ordered InTa0.5Nb0.5P2Br2, two-dimensional crystal
functional: DFT-PBE
heat of formation: -0.39 eV/atom

rocksalt aluminium phosphide
functional: DFT (LDA)
remark: doubtful: it includes the strain energy of another functional's geometry
ΔE relative to the WZ phase: 211.8 meV/atom